DFT results

O3Sn2Zn (C2/m, monoclinic); DFT-PBEsol; E_f -1.28 eV/atom
Cd6STe5 (Cm, monoclinic); PW91 (remark: doubtful: it includes the strain energy of another functional's geometry); E_f -0.46 eV/atom